Relaxed structures from a DFT study of interstitial H near the interface of SiO2 on 4H-SiC(1-100)

They can include metastable forms and reference structures, such as a clean host or a free molecule. Learned potentials proposed many of the starting structures, and made any amorphous part.

A periodic cell (C80H5O69Si112, net moment 1 μB), relaxed in HSE06:
266
Lattice="12.3112 0 0 0 10.0772 0 -0.1149 0.7693 25.09" pbc="T T T"
Si 7.602 5.189 0.21
Si 4.505 5.271 0.201
C 1.448 7.176 0.227
C 4.577 7.18 0.183
H 3.01 10.023 0.19
Si 1.449 5.286 0.315
Si 10.708 5.138 0.366
C 10.69 7.03 0.35
C 7.628 7.018 0.509
Si 2.997 2.783 1.127
C 6.048 4.559 1.058
Si 3.015 7.754 1.134
Si 12.263 2.645 1.169
Si 6.071 2.679 1.156
C 9.123 4.539 1.154
C 12.27 4.533 1.18
C 3.002 4.674 1.195
Si 12.237 7.748 1.18
Si 6.082 7.759 1.163
Si 9.167 7.755 1.194
C 3.012 9.622 1.213
C 6.13 9.644 1.21
C 12.202 9.629 1.207
C 9.165 9.652 1.215
Si 9.151 2.698 1.25
C 1.499 2.082 2.035
C 4.518 2.096 2.013
Si 1.467 0.188 2.054
Si 4.552 0.2 2.05
Si 7.635 0.186 2.123
Si 10.699 0.182 2.12
C 7.604 2.08 2.09
C 10.713 2.077 2.083
Si 6.076 5.211 2.892
Si 9.151 5.215 2.929
C 3.014 7.134 2.928
C 6.077 7.11 2.939
C 12.251 7.097 2.945
Si 3.011 5.247 2.959
Si 12.252 5.197 2.954
C 9.183 7.111 2.964
Si 1.482 2.703 3.821
Si 4.538 2.705 3.807
Si 7.622 2.705 3.844
Si 10.712 2.702 3.844
C 1.479 4.592 3.849
C 4.551 4.593 3.816
C 7.614 4.593 3.813
C 10.699 4.589 3.825
Si 1.476 7.742 3.83
Si 4.548 7.748 3.827
Si 7.63 7.729 3.833
Si 10.719 7.729 3.848
C 1.467 9.631 3.832
C 4.557 9.638 3.828
C 7.638 9.618 3.87
C 10.709 9.618 3.87
Si 3.011 0.182 4.713
Si 6.091 0.183 4.723
Si 9.176 0.179 4.748
Si 12.251 0.182 4.733
C 3.01 2.077 4.706
C 6.08 2.077 4.698
C 9.172 2.076 4.725
C 12.252 2.079 4.715
Si 1.475 5.223 5.622
Si 4.556 5.223 5.593
Si 7.63 5.224 5.595
Si 10.71 5.223 5.602
C 1.48 7.117 5.614
C 4.556 7.119 5.602
C 7.641 7.114 5.606
C 10.72 7.112 5.619
Si 3.011 2.702 6.475
Si 6.094 2.701 6.463
Si 9.182 2.703 6.497
Si 12.247 2.704 6.487
C 3.021 4.592 6.5
C 6.09 4.589 6.469
C 9.177 4.592 6.486
C 12.24 4.593 6.502
Si 3.023 7.738 6.499
Si 6.103 7.741 6.484
Si 9.181 7.74 6.5
Si 12.252 7.739 6.51
C 3.014 9.628 6.489
C 6.102 9.628 6.491
C 9.187 9.628 6.514
C 12.253 9.627 6.505
C 4.558 2.074 7.327
C 1.466 2.077 7.36
C 7.636 2.076 7.353
C 10.723 2.085 7.399
Si 1.477 10.26 7.382
Si 4.559 10.256 7.36
Si 7.644 10.26 7.377
Si 10.725 10.264 7.403
Si 6.097 5.222 8.235
Si 3.027 5.22 8.286
Si 9.185 5.226 8.264
Si 12.236 5.223 8.283
C 3.034 7.114 8.28
C 6.12 7.113 8.251
C 9.188 7.118 8.274
C 12.249 7.116 8.293
Si 1.461 2.695 9.127
Si 4.568 2.701 9.078
Si 7.64 2.704 9.118
C 1.464 4.585 9.149
C 7.632 4.592 9.093
Si 4.598 7.729 9.147
C 4.572 9.612 9.124
C 7.659 9.63 9.147
Si 10.729 2.711 9.186
C 4.584 4.591 9.166
C 10.704 4.602 9.211
Si 1.488 7.741 9.158
Si 7.653 7.745 9.155
Si 10.708 7.746 9.188
C 1.476 9.627 9.159
C 10.736 9.635 9.181
C 3.027 2.043 9.905
C 6.087 2.066 9.949
C 9.173 2.076 10.015
Si 3.037 10.224 10.008
Si 6.107 10.26 9.991
Si 9.196 10.271 10.048
C -0.037 2.097 10.11
Si -0.044 10.27 10.09
Si 7.631 5.232 10.837
Si 1.461 5.233 10.914
C 1.499 7.124 10.931
C 4.649 7.11 10.931
C 7.663 7.131 10.937
Si 4.63 5.216 10.976
Si 10.699 5.255 11.015
C 10.693 7.149 10.994
Si 3.015 2.696 11.6
Si 6.051 2.673 11.698
C 3.014 4.584 11.733
Si 9.192 2.682 11.784
C 6.191 4.545 11.845
C 9.104 4.56 11.771
Si 3.092 7.693 11.77
Si -0.047 7.764 11.805
Si 6.16 7.802 11.833
C 3.057 9.565 11.788
C 6.122 9.675 11.756
C 9.207 9.695 11.839
Si -0.03 2.751 11.926
C 12.247 4.649 11.925
Si 9.157 7.818 11.872
C -0.033 9.627 11.888
C 4.498 2.089 12.567
C 7.586 2.118 12.624
Si 4.576 10.278 12.639
C 1.601 2.049 12.654
C 10.716 2.087 12.71
Si 1.56 10.22 12.692
Si 7.632 10.329 12.666
Si 10.749 10.293 12.796
O 8.685 4.938 13.123
O 3.261 6.921 13.222
O 12.23 7.109 13.304
Si 2.972 5.33 13.436
Si 7.146 4.441 13.501
O 6.375 7.508 13.462
O 8.959 7.566 13.503
Si 0.07 5.515 13.605
H 10.644 2.479 13.733
O 2.118 2.525 13.931
O 7.299 2.831 13.861
H 4.616 9.832 14.045
Si 3.76 2.778 14.101
O 1.549 5.242 14.179
O 1.746 9.716 14.222
O 7.597 9.726 14.182
O 3.995 4.402 14.299
Si 7.649 8.101 14.334
O 10.83 9.847 14.375
O 6.651 5.121 14.84
O 11.377 5.131 14.804
O 4.234 2.079 15.45
Si 1.789 9.001 15.669
O 2.81 7.734 15.758
O 7.669 7.828 15.929
Si 11.205 9.411 15.895
O 0.261 8.537 15.958
O 11.099 3.072 16.348
Si 11.37 4.669 16.35
Si 6.14 5.162 16.365
O 5.118 6.417 16.43
O 9.99 8.636 16.59
O 11.505 0.6 16.839
Si 4.038 7.537 16.813
O 2.317 10.091 16.756
Si 4.235 2.838 16.879
O 5.515 3.789 16.939
O 2.983 3.845 17.024
O 4.671 9.042 17.034
O 0.482 4.91 17.123
O 10.161 5.379 17.126
O 7.463 5.251 17.236
Si 8.546 8.321 17.238
Si 11.735 2.05 17.424
O 0.979 2.407 17.68
Si 3.647 10.153 17.695
Si 1.581 3.909 17.797
O 4.221 1.579 17.896
Si 8.822 5.495 18.02
O 7.86 9.601 18.007
O 3.372 7.121 18.233
O 8.719 7.107 18.331
O 11.056 2.291 18.864
O 8.874 4.35 19.18
O 3.309 9.603 19.18
O 1.918 4.312 19.322
Si 8.173 10.171 19.525
Si 3.556 8.04 19.556
O 9.769 9.812 19.573
O 7.987 1.743 19.807
O 5.074 7.85 20.04
O 12.177 8.332 20.007
Si 8.613 3.218 20.341
Si 11.367 2.254 20.454
Si 11.042 9.413 20.493
O 2.426 7.595 20.596
O 7.236 9.288 20.561
Si 1.3 4.411 20.809
O 11.767 0.738 20.858
O 0.547 5.846 20.92
O 0.229 3.22 20.965
Si 0.864 7.434 20.956
O 9.981 2.775 21.094
Si 6.268 8.055 21.108
O 6.995 6.609 21.25
O 7.835 4.113 21.485
O 10.341 8.729 21.729
O 2.478 4.189 21.93
Si 7.882 5.603 22.169
O 9.367 6.308 22.264
O 0.673 7.957 22.468
O 5.471 8.312 22.501
Si 9.628 7.827 22.797
O 8.137 8.373 23.105
O 2.936 8.993 23.167
H 7.958 9.312 23.261
Si 2.736 4.523 23.493
Si 1.391 8.798 23.631
Si 4.481 8.893 23.621
O 7.398 5.508 23.726
O 0.732 10.301 23.695
O 4.994 10.452 23.747
O 4.079 5.43 23.776
O 7.643 0.812 23.912
O 10.456 0.85 23.911
O 1.438 5.419 23.904
O 10.635 8.092 24.043
H 10.645 5.47 24.054
Si 11.953 1.027 24.581
Si 6.148 1.082 24.609
O 2.839 3.273 24.567
Si 9.062 1.206 24.659
O 12.176 2.644 24.782
O 5.968 2.691 24.772
O 9.029 2.819 24.837

A periodic cell (C80H5O69Si112, charge -1), relaxed in HSE06:
266
Lattice="12.3112 0 0 0 10.0772 0 -0.1149 0.7693 25.09" pbc="T T T"
Si 7.568 5.199 0.188
Si 4.476 5.283 0.211
C 1.416 7.178 0.216
C 4.534 7.184 0.224
H 2.984 10.015 0.188
Si 10.665 5.15 0.318
Si 1.42 5.289 0.3
C 10.591 7.041 0.281
C 7.583 7.074 0.342
Si 2.968 2.784 1.122
C 9.089 4.546 1.138
C 6.022 4.567 1.063
Si 2.978 7.755 1.138
Si 12.173 7.754 1.109
Si 6.04 2.685 1.151
Si 9.119 2.698 1.229
Si 12.227 2.653 1.152
C 12.228 4.545 1.157
C 2.967 4.674 1.195
Si 6.064 7.749 1.165
Si 9.098 7.741 1.184
C 2.976 9.625 1.214
C 6.099 9.641 1.212
C 9.132 9.643 1.205
C 12.165 9.635 1.189
Si 1.428 0.19 2.038
Si 4.525 0.198 2.041
C 1.462 2.086 2.026
C 4.487 2.097 2.013
Si 7.606 0.184 2.109
Si 10.66 0.18 2.099
C 7.576 2.081 2.083
C 10.681 2.079 2.074
Si 6.047 5.212 2.888
Si 9.119 5.213 2.914
Si 12.214 5.201 2.929
C 2.976 7.134 2.932
C 6.051 7.108 2.94
C 12.199 7.101 2.899
Si 2.977 5.248 2.952
C 9.132 7.107 2.956
Si 1.448 2.704 3.809
Si 4.506 2.705 3.799
Si 7.594 2.703 3.833
Si 10.682 2.702 3.83
C 1.441 4.594 3.838
C 4.518 4.593 3.813
C 7.586 4.59 3.81
C 10.668 4.588 3.815
Si 1.43 7.742 3.805
Si 4.519 7.746 3.817
Si 7.596 7.728 3.832
Si 10.676 7.727 3.822
C 1.432 9.632 3.821
C 4.526 9.637 3.825
C 7.609 9.619 3.866
C 10.677 9.618 3.858
Si 2.979 0.18 4.701
Si 6.062 0.182 4.713
Si 9.147 0.177 4.737
Si 12.218 0.181 4.721
C 2.977 2.076 4.7
C 6.051 2.076 4.693
C 9.144 2.075 4.72
C 12.221 2.078 4.709
Si 1.445 5.222 5.609
Si 4.529 5.222 5.585
Si 7.605 5.221 5.586
Si 10.683 5.221 5.588
C 1.446 7.117 5.599
C 4.529 7.117 5.598
C 7.614 7.112 5.607
C 10.692 7.112 5.603
Si 2.983 2.7 6.467
Si 6.068 2.699 6.455
Si 9.158 2.7 6.487
Si 12.222 2.702 6.478
C 2.993 4.591 6.494
C 6.065 4.587 6.464
C 9.154 4.59 6.48
C 12.213 4.591 6.495
Si 2.993 7.736 6.485
Si 6.076 7.739 6.479
Si 9.158 7.738 6.49
Si 12.224 7.737 6.496
C 2.987 9.626 6.482
C 6.077 9.627 6.486
C 9.164 9.627 6.508
C 12.227 9.626 6.498
C 4.532 2.072 7.322
C 7.612 2.074 7.347
C 1.441 2.074 7.357
C 10.7 2.082 7.395
Si 1.452 10.257 7.375
Si 4.534 10.254 7.352
Si 7.622 10.257 7.368
Si 10.703 10.261 7.397
Si 6.076 5.219 8.228
C 6.099 7.11 8.247
Si 3.005 5.217 8.277
Si 9.167 5.222 8.256
Si 12.216 5.22 8.275
C 3.012 7.111 8.273
C 9.171 7.116 8.267
C 12.23 7.113 8.284
Si 1.441 2.692 9.123
Si 4.546 2.698 9.072
Si 7.621 2.701 9.11
C 1.443 4.582 9.146
C 7.614 4.589 9.086
Si 4.578 7.725 9.141
Si 7.635 7.742 9.146
C 4.552 9.61 9.118
C 7.642 9.627 9.141
Si 10.712 2.706 9.181
C 4.564 4.588 9.161
C 10.687 4.598 9.205
Si 1.469 7.737 9.152
Si 10.692 7.742 9.181
C 1.458 9.623 9.155
C 10.722 9.632 9.179
C 3.007 2.04 9.906
C 6.068 2.063 9.943
C 9.155 2.071 10.008
Si 3.019 10.221 10.005
Si 6.09 10.257 9.983
Si 9.181 10.267 10.042
C 12.257 2.092 10.111
Si 12.256 10.265 10.092
Si 7.617 5.228 10.829
Si 1.447 5.229 10.911
C 1.485 7.119 10.928
C 4.634 7.106 10.929
C 7.651 7.127 10.928
Si 4.615 5.212 10.971
Si 10.687 5.249 11.009
C 10.683 7.144 10.986
Si 3.001 2.69 11.604
Si 6.038 2.67 11.692
C 2.999 4.581 11.731
C 6.112 9.671 11.748
Si 9.18 2.676 11.776
C 6.18 4.542 11.839
C 9.092 4.554 11.761
Si 3.079 7.691 11.769
Si 6.15 7.798 11.829
Si 12.252 7.757 11.805
C 3.049 9.562 11.785
C 9.2 9.691 11.833
Si -0.04 2.743 11.93
C 12.234 4.641 11.924
Si 9.148 7.814 11.861
C -0.033 9.62 11.895
C 4.488 2.086 12.563
C 7.574 2.113 12.614
Si 4.569 10.275 12.635
C 1.593 2.038 12.669
C 10.703 2.08 12.708
Si 1.565 10.203 12.721
Si 7.624 10.324 12.657
Si 10.747 10.285 12.797
O 8.677 4.931 13.112
O 3.244 6.926 13.226
O 12.21 7.097 13.302
Si 2.964 5.332 13.436
Si 7.139 4.437 13.497
O 6.374 7.506 13.455
O 8.957 7.56 13.488
Si 0.057 5.505 13.608
H 10.627 2.472 13.731
O 2.118 2.526 13.939
O 7.289 2.826 13.851
H 4.618 9.829 14.04
Si 3.762 2.78 14.104
O 1.54 5.24 14.175
O 1.81 9.684 14.243
O 7.595 9.721 14.171
O 3.994 4.406 14.287
Si 7.653 8.095 14.329
O 10.863 9.836 14.369
O 6.659 5.123 14.833
O 11.378 5.106 14.811
O 4.265 2.091 15.444
Si 1.857 8.992 15.717
O 2.861 7.714 15.876
O 7.701 7.822 15.916
Si 11.251 9.392 15.89
O 0.318 8.54 15.964
O 11.102 3.067 16.378
Si 11.391 4.66 16.367
Si 6.19 5.171 16.376
O 5.187 6.435 16.442
O 10.052 8.57 16.546
O 11.517 0.592 16.828
O 2.379 10.094 16.793
Si 4.274 2.847 16.878
O 5.552 3.8 16.936
Si 4.133 7.554 16.906
O 3.017 3.852 17.006
O 4.744 9.077 17.035
O 0.518 4.897 17.108
O 7.537 5.226 17.209
O 10.212 5.395 17.154
Si 8.6 8.324 17.216
Si 11.765 2.032 17.431
O 1.017 2.39 17.628
Si 3.716 10.16 17.737
Si 1.614 3.89 17.78
O 4.266 1.601 17.9
O 7.981 9.65 17.927
Si 8.863 5.508 18.041
O 8.742 7.12 18.32
O 3.618 7.149 18.378
O 11.136 2.26 18.889
O 8.921 4.386 19.212
O 3.422 9.625 19.224
O 1.948 4.268 19.308
O 9.861 9.824 19.544
Si 8.255 10.191 19.476
O 8.078 1.77 19.712
Si 3.776 8.096 19.712
O 0.002 8.398 19.977
Si 8.648 3.208 20.333
O 5.237 8.011 20.292
Si 11.403 2.24 20.49
O 7.294 9.359 20.45
Si 11.1 9.387 20.493
O 2.537 7.644 20.65
Si 1.333 4.419 20.795
O 11.772 0.729 20.939
O 0.636 5.88 20.865
Si 0.965 7.472 20.939
O 0.257 3.233 20.98
O 10.017 2.786 21.097
O 6.934 6.469 21.219
Si 6.584 8.105 21.381
O 7.81 4.006 21.49
O 10.426 8.536 21.634
O 2.501 4.192 21.927
Si 7.846 5.513 22.146
O 9.35 6.18 22.223
O 0.69 7.947 22.464
O 7.946 8.321 22.535
Si 9.44 7.776 22.617
O 5.524 8.248 22.674
O 2.933 9.006 23.189
Si 2.73 4.526 23.49
Si 1.391 8.803 23.623
O 7.381 5.452 23.728
Si 4.477 8.894 23.656
O 0.706 10.296 23.695
O 4.063 5.434 23.791
O 4.931 10.475 23.773
O 7.595 0.833 23.918
O 10.432 0.857 23.894
O 1.422 5.412 23.896
H 10.622 5.458 24.016
O 10.247 8.146 24.001
H 7.467 8.234 24.401
Si 11.919 1.035 24.562
Si 6.122 1.086 24.598
Si 9.017 1.182 24.626
O 2.818 3.273 24.566
O 5.92 2.697 24.777
O 12.153 2.651 24.769
O 9.016 2.804 24.831
